First-principles data

Task: estimate the PBE+U result for Bi2FeAlO6 (R3) (remark: not the ground state).
Answer: maximum atom-resolved spin moment 4.130 μB

Task: estimate the PBEsol result for Hf2Ti2VN5 (I4/mmm) (+1% biaxial strain in the (001) plane).
Answer: strain along the (001) plane normal -0.398 %

Q: What does PBEsol give for seifertite (SiO2) (Pbcn)?
A: The transverse elastic wave velocity in the polycrystal is 7.149 km/s and the Debye temperature from elastic constants is 1191 K.
Measurements on SiO2 (amorphous) find a transverse speed of sound of 3.76 km/s. Measurements on SiO2 (α, P3121) find a Debye temperature of 572 K (calorimetric, from low-temperature specific heat).

Task: estimate the PBE result for Y4AsO4Cl (P2/m) (-1% uniaxial strain along [010]).
Answer: m_e* 0.69 m_0